Simulation summary

- CrCo5Ga4 (P4/mmm): r2SCAN meta-GGA resistivity times mean free path along worst axis 30.4 ×10⁻¹⁶ Ω m², spin polarisation of current 4 %
- ruthenium zinc germanide RuZnGe$_{4}$ (No. 140): r2SCAN meta-GGA resistivity times mean free path along worst axis 102 ×10⁻¹⁶ Ω m²
- ZrMn$_{2}$GeC (No. 63): r2SCAN meta-GGA resistivity times mean free path along worst axis 31.1 ×10⁻¹⁶ Ω m²
- intermetallic ScMg$_{14}$Zr (No. 123): r2SCAN meta-GGA resistivity times mean free path along worst axis 21.5 ×10⁻¹⁶ Ω m²
- intermetallic MgCu$_{2}$Zn$_{10}$ (No. 69): r2SCAN meta-GGA resistivity times mean free path along worst axis 13.7 ×10⁻¹⁶ Ω m²
- intermetallic Pd$_{4}$Pt$_{4}$Sn (No. 139): r2SCAN meta-GGA resistivity times mean free path along worst axis 8.73 ×10⁻¹⁶ Ω m²
- intermetallic MgAg$_{5}$Au$_{6}$ (No. 65): r2SCAN meta-GGA resistivity times mean free path along worst axis 11.3 ×10⁻¹⁶ Ω m²
- YCu2Ga3 (P6/mmm): r2SCAN meta-GGA resistivity times mean free path along worst axis 17.2 ×10⁻¹⁶ Ω m²
- intermetallic Hf$_{2}$ZrZn (No. 10): r2SCAN meta-GGA resistivity times mean free path along worst axis 45.0 ×10⁻¹⁶ Ω m²
- strontium lanthanum iridium germanide SrLaIr$_{2}$Ge$_{4}$ (No. 38): r2SCAN meta-GGA resistivity times mean free path along worst axis 42.6 ×10⁻¹⁶ Ω m²
- intermetallic La$_{4}$NiIn (No. 15): r2SCAN meta-GGA resistivity times mean free path along worst axis 33.5 ×10⁻¹⁶ Ω m²
- scandium tungsten tin carbide Sc$_{4}$W$_{2}$Sn$_{3}$C$_{3}$ (No. 15): r2SCAN meta-GGA resistivity times mean free path along worst axis 58.7 ×10⁻¹⁶ Ω m²
- strontium ruthenium rhodium boride SrRuRhB$_{2}$ (No. 119): r2SCAN meta-GGA resistivity times mean free path along worst axis 62.9 ×10⁻¹⁶ Ω m²
- Ti$_{9}$C$_{4}$O$_{2}$ (No. 165): r2SCAN meta-GGA resistivity times mean free path along worst axis 19.9 ×10⁻¹⁶ Ω m², spin polarisation of current -2 %
- strontium cobalt arsenide SrCo$_{2}$As$_{2}$ (No. 139): r2SCAN meta-GGA resistivity times mean free path along worst axis 23.9 ×10⁻¹⁶ Ω m²
- intermetallic Sc$_{4}$NiPt$_{2}$Zn (No. 166): r2SCAN meta-GGA resistivity times mean free path along worst axis 11.3 ×10⁻¹⁶ Ω m²
- intermetallic CuZn$_{3}$ (No. 59): r2SCAN meta-GGA resistivity times mean free path along worst axis 8.80 ×10⁻¹⁶ Ω m²
- intermetallic V$_{6}$Mn$_{5}$Fe (No. 71): r2SCAN meta-GGA resistivity times mean free path along worst axis 12.6 ×10⁻¹⁶ Ω m², spin polarisation of current 56 %
- intermetallic La$_{5}$Ni (No. 63): r2SCAN meta-GGA resistivity times mean free path along worst axis 59.5 ×10⁻¹⁶ Ω m²
- intermetallic La$_{3}$Fe$_{7}$Ga$_{2}$ (No. 166): r2SCAN meta-GGA resistivity times mean free path along worst axis 42.6 ×10⁻¹⁶ Ω m²
- intermetallic BaCa$_{3}$Rh (No. 44): r2SCAN meta-GGA resistivity times mean free path along worst axis 46.1 ×10⁻¹⁶ Ω m²
- Sr2AgBi (P4/mmm): r²SCAN+rVV10 resistivity times mean free path along worst axis 62.3 ×10⁻¹⁶ Ω m²
- niobium chromium gallium carbide Nb$_{4}$Cr$_{2}$Ga$_{3}$C$_{3}$ (No. 15): r2SCAN meta-GGA resistivity times mean free path along worst axis 65.9 ×10⁻¹⁶ Ω m²
- ZrTaMn4 (R3m): r2SCAN meta-GGA resistivity times mean free path along worst axis 17.8 ×10⁻¹⁶ Ω m², spin polarisation of current 15 %